Relaxed structures from a DFT study of interstitial O near the interface of orthorhombic Hf0.5Zr0.5O2(100) on amorphous SiO2

They can include metastable forms and reference structures, such as a clean host or a free molecule. Learned potentials proposed many of the starting structures, and made any amorphous part.

A periodic cell (Hf25O175Si37Zr25, charge -2), relaxed in r2SCAN:
262
Lattice="11.3069 0 0 0.0483 11.343 0 0 0 25.8547" pbc="T T T"
O 9.735 7.972 0.044
O 2.932 5.989 0.09
O 5.051 7.596 0.127
O 11.254 10.178 0.106
O 6.713 1.069 0.186
O 7.336 8.872 0.163
O 9.313 1.89 0.288
O 0.434 6.809 0.252
O 4.882 4.094 0.375
O 2.509 10.869 0.433
Hf 3.631 9.171 0.887
Zr 2.39 1.83 1.031
Zr 9.119 4.142 0.973
Hf 1.125 5.003 1.008
Zr 4.655 5.807 1.294
Zr 11.298 8.536 1.315
Zr 6.77 10.674 1.31
Hf 5.889 2.77 1.392
Hf 8.204 7.403 1.363
Hf 10.438 0.598 1.455
O 8.739 10.807 1.743
O 10.934 3.692 1.831
O 6.605 6.189 1.828
O 1.934 8.517 1.809
O 4.204 1.64 1.868
O 5.129 10.151 2.329
O 7.661 3.334 2.434
O 0.9 1.077 2.48
O 2.008 3.391 2.491
O 4.201 7.853 2.537
O 3.084 5.58 2.566
O 8.892 5.616 2.563
O 9.789 7.947 2.585
O 10.943 10.238 2.687
O 6.452 1.043 2.763
O 0.637 6.191 2.826
O 7.364 8.802 2.816
O 5.247 4.127 2.959
O 9.781 1.634 3.12
O 2.949 10.882 3.511
Zr 2.43 7.347 3.568
Zr 0.255 2.852 3.658
Zr 7.051 5.156 3.665
Zr 4.584 0.6 3.777
Zr 9.169 9.728 3.753
Hf 5.607 8.636 3.911
Hf 7.937 1.843 4.034
Hf 10.298 6.36 4.029
Hf 3.409 4.144 4.05
Hf 1.089 10.835 4.055
O 0.945 8.581 4.255
O 5.818 6.599 4.425
O 10.319 4.265 4.476
O 7.994 11.156 4.503
O 3.527 2.136 4.576
O 5.132 10.325 4.983
O 0.601 1.292 5.11
O 7.305 3.596 5.054
O 2.742 5.872 5.084
O 3.875 8.134 5.15
O 9.57 8.125 5.065
O 1.65 3.645 5.241
O 8.462 5.877 5.185
O 10.511 10.466 5.231
O 6.122 1.381 5.377
O 7.03 8.845 5.578
O 9.194 2.034 5.739
O 4.755 4.375 5.67
O 0.089 6.48 5.747
O 1.659 10.292 5.945
Zr 0.136 8.699 6.222
Zr 9.131 4.125 6.282
Zr 4.57 6.414 6.286
Zr 6.802 10.918 6.286
Zr 2.336 1.94 6.416
O 3.638 0.382 6.62
Hf 8.157 7.489 6.581
Hf 3.476 9.651 6.586
Hf 10.386 0.665 6.657
Hf 5.89 3.013 6.721
Hf 1.337 5.198 6.691
O 6.459 6.318 7.066
O 1.907 8.124 7.059
O 10.918 3.951 7.153
O 8.628 10.902 7.181
O 4.037 2.489 7.584
O 9.933 8.016 7.647
O 5.433 10.154 7.638
O 0.903 1.114 7.681
O 7.675 3.464 7.723
O 3.179 5.607 7.67
O 8.829 5.749 7.819
O 4.276 7.974 7.827
O 10.986 10.262 7.844
O 6.383 1.234 7.979
O 1.85 3.473 7.988
O 7.521 8.574 8.326
O 9.759 1.75 8.428
O 0.746 6.175 8.426
O 5.394 4.216 8.459
Zr 4.486 0.555 8.627
O 2.972 10.373 8.552
Zr 7.008 5.36 8.915
Zr 2.499 7.415 8.891
Zr 9.181 9.779 8.883
Zr 0.124 2.915 9.013
Hf 3.528 3.912 9.22
Hf 10.227 6.505 9.187
Hf 1.142 10.811 9.195
Hf 5.668 8.797 9.281
Hf 7.879 1.973 9.364
O 1.094 8.701 9.629
O 5.727 6.701 9.707
O 10.297 4.419 9.826
O 3.481 1.839 9.984
O 8.262 11.327 9.958
O 0.563 1.218 10.174
O 2.755 5.799 10.231
O 5.186 10.626 10.159
O 9.58 8.215 10.265
O 7.329 3.802 10.415
O 8.438 6.059 10.418
O 10.682 10.396 10.386
O 3.89 8.247 10.564
O 1.593 3.521 10.667
O 6.318 1.579 10.757
O 6.984 9.013 10.949
O 4.644 4.251 11.031
O 9.196 2.267 11.105
O 11.29 6.568 11.055
O 2.174 10.806 11.187
Zr 4.456 6.393 11.41
Zr 2.155 1.56 11.529
Zr 9.051 4.341 11.492
Zr 0.123 8.683 11.464
Hf 9.99 0.469 11.665
Zr 6.707 11.053 11.658
Hf 1.251 5.269 11.816
Hf 8.208 7.626 11.835
Hf 5.929 3.091 12.133
O 6.382 6.366 12.171
O 1.815 8.216 12.321
Hf 3.328 9.502 12.309
O 10.859 4.023 12.532
O 8.452 11.18 12.585
O 0.238 1.506 12.672
O 3.008 5.812 12.829
O 9.862 8.233 12.906
O 3.421 1.016 13.017
O 8.78 5.869 13.008
O 10.971 10.377 12.967
O 5.128 10.413 13.07
O 6.045 1.3 13.198
O 4.6 7.737 13.19
O 1.883 3.296 13.3
O 7.49 3.83 13.268
Si 0.269 2.911 13.435
O 7.258 8.31 13.55
O 4.534 3.452 13.615
Si 6.09 7.241 13.573
Si 4.753 0.514 13.794
O 0.792 5.863 13.766
Si 10.324 9.331 14.023
Si 7.831 5.192 14.15
O 2.697 9.875 14.196
Si 2.267 6.139 14.308
Si 3.156 3.532 14.397
O 6.499 6.042 14.641
O 0.28 8.759 14.849
O 11.033 2.733 14.907
O 9.195 9.646 15.148
O 2.88 4.914 15.188
O 2.507 7.45 15.206
Si 1.861 8.939 15.185
O 4.711 0.642 15.436
O 2.844 2.382 15.512
O 8.723 5.007 15.491
O 0.382 0.309 15.994
Si 11.078 1.782 16.205
Si 4.081 1.821 16.377
O 5.072 3.118 16.546
O 9.549 7.378 16.468
O 9.531 1.57 16.639
Si 9.232 8.968 16.626
Si 9.435 5.787 16.72
O 1.786 9.549 16.717
O 10.828 5.031 17.076
Si 0.564 10.508 17.16
O 0.561 2.634 17.333
O 7.51 3.064 17.358
O 7.8 9.15 17.424
O 10.453 9.717 17.412
Si 6.038 3.563 17.755
O 3.659 1.402 17.899
Si 8.721 2.169 17.895
Si 11.107 3.819 18.128
O 6.087 5.149 18.124
O 8.638 5.577 18.097
O 0.882 11.338 18.526
O 8.105 0.945 18.74
O 9.756 3.111 18.727
Si 7.096 8.904 18.886
Si 7.332 5.795 18.977
O 5.553 2.749 19.068
O 5.484 9.073 19.166
O 0.71 4.318 19.339
O 7.306 7.364 19.289
Si 4.247 1.841 19.362
O 1.357 6.88 19.684
O 7.828 9.923 19.907
Si 8.475 0.03 20.014
O 0.583 9.338 20.033
Si 0.347 10.921 19.995
O 4.713 0.521 20.147
O 10.099 11.218 20.125
O 3.294 2.637 20.424
O 7.465 5.007 20.374
Si 1.195 5.423 20.378
O 3.118 8.739 20.419
Si 1.588 8.223 20.565
Si 4.727 8.79 20.596
O 2.64 5.066 20.974
O 1.014 0.361 21.195
O 8 0.797 21.326
O 5.088 4.319 21.252
O 5.238 7.42 21.296
Si 3.573 3.868 21.483
O 0.168 5.542 21.627
Si 4.705 0.144 21.729
Si 6.613 4.568 21.671
O 5.119 9.923 21.692
O 1.09 7.941 22.084
O 7.272 3.213 22.223
O 3.284 0.367 22.397
Si 7.256 1.625 22.461
Si 1.714 0.593 22.626
O 5.749 1.057 22.556
O 6.587 5.748 22.778
Si 0.472 6.615 22.816
Si 5.53 6.979 22.836
O 3.376 3.619 23.072
O 1.41 2.08 23.189
O 4.158 6.584 23.567
O 10.437 6.779 23.684
O 6.238 8.191 23.661
O 1.278 10.86 23.741
O 8.082 1.384 23.825
O 1.668 6.145 23.772
Si 2.509 2.807 24.195
Si 2.89 6.868 24.573
O 3.308 1.691 25.02
O 2.771 8.421 24.998
Si 5.97 8.659 25.17
Si 7.917 1.905 25.328
Si 10.239 6.453 25.285
Si 1.183 11.031 25.34
O 1.87 3.561 25.53
O 5.255 10.068 25.534
O 10.713 4.823 25.56
O 7.44 3.414 25.654
O 0.604 1.159 25.808
O 8.657 5.91 25.784

A periodic cell (Hf25O175Si37Zr25, charge -1, net moment 1 μB), relaxed in r2SCAN:
262
Lattice="11.3069 0 0 0.0483 11.343 0 0 0 25.8547" pbc="T T T"
O 11.182 10.275 0.008
O 2.898 6 0.141
O 6.745 1.079 0.166
O 4.955 7.648 0.209
O 7.279 8.857 0.245
O 9.32 1.897 0.276
O 0.361 6.786 0.302
O 2.441 10.918 0.341
O 4.893 4.11 0.353
Zr 2.399 1.859 0.932
Zr 9.138 4.121 0.97
Hf 1.121 5.007 0.986
Hf 3.548 9.297 1.064
Zr 11.31 8.619 1.18
Zr 4.675 5.827 1.287
Zr 6.856 10.709 1.29
Hf 10.47 0.618 1.436
Hf 5.913 2.794 1.363
Hf 8.249 7.42 1.395
O 4.241 1.576 1.717
O 8.822 10.736 1.728
O 10.957 3.68 1.834
O 6.63 6.233 1.823
O 1.875 8.352 1.818
O 0.93 1.097 2.431
O 7.686 3.327 2.419
O 5.329 10.091 2.403
O 2.083 3.404 2.464
O 3.18 5.614 2.625
O 8.919 5.612 2.59
O 9.938 7.927 2.553
O 4.199 7.91 2.651
O 11.082 10.248 2.676
O 6.477 1.027 2.757
O 5.298 4.214 2.889
O 0.703 6.102 2.93
O 2.968 10.508 2.918
O 7.495 8.691 2.956
O 9.793 1.625 3.099
Zr 4.494 0.457 3.524
Zr 0.309 2.836 3.631
Zr 7.076 5.152 3.634
Zr 2.444 7.361 3.606
Zr 9.314 9.698 3.721
Hf 7.948 1.793 4.03
Hf 3.463 4.158 4.015
Hf 10.331 6.295 4.029
Hf 5.662 8.621 3.966
Hf 1.299 10.918 4
O 2.766 1.275 4.311
O 4.494 2.374 4.449
O 10.385 4.237 4.523
O 5.853 6.583 4.463
O 1.2 8.761 4.459
O 8.121 11.06 4.513
O 7.273 3.573 5.01
O 0.383 1.308 5.09
O 2.744 5.852 5.119
O 9.573 8.09 5.065
O 5.016 10.405 5.053
O 1.799 3.513 5.247
O 8.488 5.823 5.229
O 3.94 8.12 5.249
O 10.71 10.382 5.265
O 6.461 1.266 5.497
O 4.731 4.419 5.745
O 0.181 6.511 5.744
O 6.945 8.799 5.68
O 9.172 2.038 5.764
O 2.215 10.87 5.9
Zr 2.245 1.705 6.311
Zr 9.098 4.063 6.298
Zr 4.584 6.403 6.295
Zr 0.101 8.646 6.26
Zr 6.871 10.846 6.339
Hf 10.346 0.637 6.611
Hf 5.78 2.866 6.567
Hf 8.138 7.421 6.593
Hf 3.633 9.663 6.644
Hf 1.376 5.123 6.662
O 4.114 1.665 7.123
O 6.438 6.274 7.129
O 1.935 8.447 7.135
O 10.957 3.963 7.162
O 8.692 10.84 7.2
O 0.792 1.134 7.645
O 7.575 3.431 7.681
O 3.147 5.658 7.709
O 9.902 7.953 7.653
O 5.394 10.225 7.699
O 11.045 10.209 7.838
O 8.778 5.681 7.853
O 4.276 7.988 7.891
O 1.99 3.384 7.963
O 6.495 1.147 8.065
O 7.518 8.589 8.332
O 9.742 1.781 8.439
O 5.21 3.92 8.414
O 0.751 6.219 8.376
O 3.054 10.803 8.421
Zr 6.922 5.204 8.893
Zr 2.494 7.417 8.898
Zr 9.229 9.739 8.902
Zr 4.733 0.635 8.992
Zr 0.166 2.9 8.967
Hf 10.205 6.427 9.184
Hf 1.202 10.834 9.166
Hf 7.904 1.937 9.348
Hf 3.417 4.047 9.35
Hf 5.704 8.713 9.307
O 5.684 6.604 9.692
O 1.202 8.77 9.661
O 10.294 4.367 9.834
O 3.509 1.974 9.994
O 8.298 11.291 10.004
O 0.609 1.22 10.14
O 2.724 5.823 10.286
O 9.605 8.161 10.252
O 5.146 10.465 10.297
O 7.287 3.709 10.416
O 8.396 5.99 10.407
O 10.712 10.386 10.381
O 3.892 8.209 10.571
O 6.178 1.462 10.692
O 1.584 3.552 10.657
O 11.308 6.56 11.034
O 7.026 8.962 10.958
O 4.656 4.296 11.072
O 2.252 10.847 11.149
O 9.149 2.226 11.175
Zr 2.167 1.568 11.533
Zr 9.031 4.293 11.501
Zr 4.459 6.405 11.466
Zr 0.142 8.678 11.463
Hf 9.985 0.434 11.673
Zr 6.749 10.976 11.717
Hf 8.243 7.571 11.842
Hf 1.229 5.279 11.869
Hf 5.901 3.052 12.135
O 6.392 6.397 12.173
O 1.837 8.242 12.313
Hf 3.368 9.519 12.307
O 10.856 4.016 12.534
O 0.258 1.498 12.639
O 8.474 11.129 12.631
O 3.003 5.822 12.861
O 9.89 8.208 12.902
O 3.478 1.02 12.985
O 8.784 5.831 13.011
O 10.984 10.356 12.957
O 5.166 10.404 13.122
O 6.093 1.286 13.197
O 4.619 7.763 13.205
O 1.884 3.295 13.295
O 7.445 3.832 13.253
Si 0.268 2.893 13.428
O 7.297 8.318 13.544
O 4.53 3.443 13.611
Si 6.114 7.269 13.584
Si 4.789 0.52 13.812
O 0.787 5.876 13.798
Si 10.337 9.312 14.027
Si 7.813 5.178 14.158
O 2.71 9.886 14.18
Si 2.267 6.143 14.343
Si 3.153 3.53 14.406
O 6.495 6.055 14.638
O 0.303 8.749 14.839
O 11.025 2.712 14.89
O 9.206 9.634 15.142
O 2.874 4.905 15.204
O 2.531 7.463 15.213
Si 1.879 8.953 15.182
O 4.74 0.674 15.442
O 2.846 2.368 15.501
O 8.695 4.993 15.5
O 0.358 0.301 15.973
Si 11.062 1.775 16.203
Si 4.088 1.844 16.388
O 9.518 7.37 16.452
O 9.511 1.576 16.617
O 5.052 3.161 16.55
Si 9.219 8.962 16.63
Si 9.413 5.782 16.728
O 1.797 9.569 16.704
O 10.81 5.024 17.055
Si 0.554 10.506 17.145
O 0.546 2.635 17.322
O 7.498 3.086 17.327
O 7.793 9.165 17.431
O 10.459 9.694 17.403
Si 6.037 3.593 17.757
O 3.664 1.417 17.9
Si 8.698 2.179 17.87
Si 11.09 3.821 18.121
O 6.096 5.171 18.15
O 8.639 5.585 18.119
O 0.813 0.007 18.497
O 8.07 0.952 18.699
O 9.738 3.108 18.711
Si 7.081 8.927 18.898
Si 7.338 5.82 19.009
O 5.566 2.763 19.061
O 5.468 9.079 19.187
O 0.681 4.341 19.33
O 7.312 7.392 19.299
Si 4.256 1.866 19.361
O 1.278 6.921 19.684
O 7.802 9.96 19.914
Si 8.447 0.069 19.994
Si 0.323 10.973 19.974
O 4.723 0.55 20.148
O 0.573 9.398 20.08
O 10.072 11.259 20.097
O 3.3 2.68 20.403
O 7.477 5.066 20.423
Si 1.172 5.452 20.364
O 3.095 8.731 20.424
Si 1.555 8.248 20.58
Si 4.702 8.806 20.617
O 2.646 5.124 20.906
O 0.995 0.482 21.12
O 5.087 4.386 21.211
O 7.972 0.877 21.283
O 5.224 7.457 21.348
Si 3.574 3.933 21.436
Si 4.689 0.177 21.73
Si 6.592 4.628 21.702
O 0.191 5.527 21.653
O 5.073 9.951 21.707
O 1.066 7.947 22.097
O 7.223 3.261 22.261
O 3.255 0.433 22.361
Si 7.236 1.668 22.448
Si 1.686 0.687 22.555
O 5.74 1.071 22.569
O 6.528 5.785 22.835
Si 0.464 6.617 22.833
Si 5.487 7.032 22.898
O 3.373 3.702 23.029
O 1.391 2.171 23.129
O 4.105 6.672 23.632
O 1.209 10.947 23.648
O 10.412 6.756 23.682
O 6.184 8.236 23.748
O 8.096 1.409 23.794
O 1.639 6.197 23.837
Si 2.501 2.876 24.13
Si 2.844 6.942 24.655
O 3.291 1.734 24.932
O 2.668 8.475 25.123
Si 1.132 11.108 25.243
Si 7.937 1.922 25.296
Si 10.21 6.438 25.28
Si 5.889 8.69 25.26
O 1.876 3.599 25.493
O 10.709 4.797 25.541
O 7.448 3.423 25.644
O 5.216 10.113 25.642
O 0.587 1.236 25.76
O 8.665 5.9 25.825
O 9.706 7.994 25.848

A periodic cell (Hf25O175Si37Zr25, charge -1, net moment 1 μB), relaxed in r2SCAN:
262
Lattice="11.3069 0 0 0.0483 11.343 0 0 0 25.8547" pbc="T T T"
O 2.901 5.992 0.1
O 11.19 10.233 0.051
O 6.689 1.076 0.203
O 4.998 7.618 0.163
O 7.29 8.867 0.215
O 9.278 1.894 0.287
O 0.376 6.788 0.271
O 4.841 4.075 0.406
O 2.45 10.882 0.4
Zr 2.392 1.84 0.991
Zr 9.094 4.127 0.957
Hf 1.103 4.982 0.978
Hf 3.583 9.225 0.951
Zr 11.276 8.574 1.22
Zr 4.641 5.816 1.279
Zr 6.769 10.689 1.313
Hf 10.426 0.619 1.438
Hf 5.856 2.749 1.414
Hf 8.208 7.397 1.366
O 4.189 1.584 1.843
O 10.905 3.666 1.815
O 6.592 6.197 1.84
O 1.883 8.454 1.802
O 8.743 10.792 1.751
O 7.653 3.312 2.441
O 5.192 10.1 2.354
O 0.902 1.084 2.461
O 1.994 3.416 2.453
O 3.107 5.596 2.576
O 8.887 5.608 2.571
O 4.171 7.869 2.576
O 9.842 7.931 2.552
O 10.969 10.237 2.659
O 6.413 1.026 2.804
O 0.653 6.119 2.875
O 7.422 8.738 2.884
O 5.253 4.12 2.976
O 9.77 1.621 3.125
O 2.931 10.716 3.246
Zr 0.245 2.856 3.625
Zr 2.411 7.34 3.567
Zr 7.058 5.125 3.652
Zr 9.205 9.707 3.728
Zr 4.483 0.508 3.78
Hf 5.632 8.582 3.907
Hf 7.913 1.808 4.031
Hf 3.415 4.16 4.022
Hf 10.303 6.335 4.018
Hf 1.119 10.835 3.986
O 0.957 8.591 4.299
O 3.53 2.185 4.447
O 10.309 4.249 4.489
O 5.801 6.54 4.451
O 8.037 11.118 4.519
O 5.198 10.263 4.975
O 0.598 1.275 5.058
O 7.28 3.56 5.06
O 2.734 5.872 5.11
O 9.558 8.101 5.06
O 1.638 3.641 5.235
O 8.455 5.843 5.205
O 3.893 8.114 5.188
O 10.567 10.431 5.228
O 6.133 1.305 5.412
O 7.006 8.787 5.64
O 4.692 4.322 5.728
O 3.307 0.235 5.8
O 9.188 2.027 5.752
O 0.098 6.486 5.761
O 1.742 10.303 5.896
Zr 0.113 8.674 6.229
Zr 2.32 1.971 6.33
Zr 9.123 4.098 6.287
Zr 4.574 6.392 6.283
Zr 6.84 10.867 6.296
Hf 10.392 0.653 6.62
Hf 8.156 7.444 6.589
Hf 3.561 9.648 6.591
Hf 5.862 2.932 6.695
Hf 1.353 5.205 6.686
O 6.44 6.266 7.104
O 1.929 8.227 7.097
O 10.947 3.971 7.162
O 8.677 10.879 7.186
O 4.116 1.992 7.363
O 0.865 1.175 7.615
O 9.93 7.994 7.649
O 7.647 3.458 7.728
O 3.181 5.657 7.71
O 5.389 10.271 7.669
O 8.803 5.719 7.843
O 11.04 10.255 7.826
O 4.299 8.011 7.854
O 6.511 1.198 8.022
O 1.966 3.461 7.972
O 7.522 8.604 8.32
O 9.775 1.765 8.44
O 0.756 6.197 8.426
O 3.049 10.774 8.399
O 5.293 4.052 8.462
Zr 6.964 5.275 8.916
Zr 2.517 7.423 8.904
Zr 9.228 9.774 8.878
Zr 4.732 0.647 8.962
Zr 0.169 2.927 8.976
Hf 1.208 10.873 9.147
Hf 10.216 6.464 9.189
Hf 3.46 4.043 9.34
Hf 5.702 8.75 9.286
Hf 7.933 1.96 9.361
O 1.208 8.792 9.626
O 5.715 6.663 9.697
O 10.293 4.387 9.837
O 3.534 1.983 10.034
O 8.295 11.311 9.995
O 0.622 1.249 10.136
O 9.613 8.197 10.246
O 2.755 5.821 10.276
O 5.145 10.492 10.294
O 7.309 3.742 10.43
O 8.422 6.023 10.417
O 10.72 10.415 10.366
O 3.901 8.231 10.557
O 6.199 1.488 10.664
O 1.599 3.568 10.662
O 7.032 8.988 10.949
O 11.323 6.585 11.037
O 4.674 4.319 11.074
O 2.247 10.861 11.138
O 9.166 2.243 11.167
Zr 0.161 8.706 11.441
Zr 2.175 1.583 11.539
Zr 9.045 4.318 11.51
Zr 4.476 6.429 11.461
Hf 9.999 0.448 11.672
Zr 6.76 10.995 11.7
Hf 8.255 7.606 11.841
Hf 1.243 5.295 11.862
Hf 5.917 3.071 12.123
O 6.409 6.412 12.172
O 1.854 8.261 12.293
Hf 3.377 9.548 12.294
O 10.868 4.032 12.538
O 0.262 1.514 12.639
O 8.485 11.142 12.622
O 3.018 5.837 12.853
O 9.912 8.225 12.891
O 3.475 1.003 12.99
O 8.795 5.854 13.014
O 11.004 10.371 12.951
O 5.186 10.41 13.113
O 6.095 1.297 13.175
O 4.633 7.776 13.198
O 1.892 3.3 13.301
O 7.457 3.848 13.254
Si 0.274 2.906 13.432
O 7.308 8.337 13.543
O 4.538 3.441 13.601
Si 6.127 7.285 13.581
Si 4.801 0.523 13.802
O 0.807 5.884 13.796
Si 10.361 9.321 14.019
Si 7.825 5.195 14.157
O 2.728 9.893 14.174
Si 2.287 6.151 14.338
Si 3.166 3.534 14.403
O 6.51 6.074 14.639
O 0.325 8.757 14.832
O 11.018 2.711 14.889
O 9.229 9.636 15.136
O 2.897 4.912 15.198
O 2.552 7.47 15.21
Si 1.9 8.96 15.178
O 4.756 0.674 15.434
O 2.86 2.373 15.5
O 8.71 4.994 15.495
O 0.372 0.302 15.972
Si 11.068 1.773 16.201
Si 4.099 1.838 16.382
O 9.544 7.369 16.448
O 5.071 3.147 16.55
O 9.524 1.565 16.637
Si 9.243 8.96 16.622
Si 9.432 5.781 16.722
O 1.817 9.576 16.701
O 10.828 5.025 17.058
Si 0.573 10.509 17.146
O 0.562 2.634 17.312
O 7.513 3.074 17.352
O 7.814 9.155 17.42
O 10.478 9.695 17.399
Si 6.046 3.576 17.765
O 3.665 1.41 17.892
Si 8.719 2.175 17.894
Si 11.114 3.818 18.117
O 6.099 5.157 18.145
O 8.648 5.577 18.106
O 0.828 0.01 18.502
O 8.096 0.959 18.742
O 9.765 3.111 18.719
Si 7.102 8.912 18.884
Si 7.347 5.805 18.995
O 5.562 2.745 19.065
O 5.488 9.065 19.167
O 0.722 4.324 19.32
O 7.328 7.377 19.29
Si 4.251 1.845 19.359
O 1.344 6.891 19.676
O 7.822 9.939 19.905
Si 8.473 0.042 20.013
O 0.601 9.362 20.026
Si 0.346 10.94 19.974
O 4.7 0.516 20.136
O 10.096 11.223 20.108
O 3.302 2.648 20.417
O 7.482 5.036 20.401
Si 1.199 5.43 20.364
O 3.122 8.729 20.43
Si 1.585 8.23 20.563
Si 4.732 8.789 20.601
O 2.65 5.084 20.954
O 1.015 0.406 21.155
O 5.098 4.338 21.234
O 8.007 0.811 21.329
O 5.248 7.428 21.316
Si 3.583 3.888 21.465
O 0.179 5.532 21.622
Si 4.697 0.147 21.719
Si 6.614 4.588 21.686
O 5.121 9.929 21.691
O 1.068 7.945 22.076
O 7.268 3.228 22.235
O 3.274 0.365 22.388
O 5.735 1.073 22.537
Si 7.244 1.637 22.453
Si 1.705 0.621 22.589
O 6.562 5.753 22.811
Si 0.459 6.615 22.806
Si 5.516 6.994 22.86
O 3.388 3.644 23.057
O 1.412 2.109 23.156
O 4.133 6.622 23.589
O 10.415 6.757 23.669
O 6.217 8.2 23.702
O 1.236 10.897 23.7
O 8.05 1.382 23.83
O 1.645 6.174 23.791
Si 2.51 2.827 24.162
Si 2.864 6.899 24.595
O 3.297 1.703 24.991
O 2.727 8.443 25.049
Si 5.925 8.671 25.206
Si 7.882 1.912 25.324
Si 10.206 6.436 25.265
Si 1.139 11.073 25.294
O 1.862 3.574 25.499
O 10.684 4.8 25.541
O 5.221 10.085 25.569
O 7.404 3.417 25.66
O 0.578 1.2 25.789
O 8.636 5.899 25.79
O 9.696 7.974 25.851
